Computed values

formula & symmetry & method & interband part of Im ε(ω) at a photon energy of 0.5 eV & interband part of Im ε(ω) at a photon energy of 0.75 eV & interband part of Im ε(ω) at a photon energy of 1 eV & interband part of Im ε(ω) at a photon energy of 1.25 eV & interband part of Im ε(ω) at a photon energy of 1.5 eV & interband part of Im ε(ω) at a photon energy of 2 eV \\
\hline
LaMnNi3Al & P-6m2 & DFT (r2SCAN) & 81 & 48 & 35 & 24 & 23 & 18 \\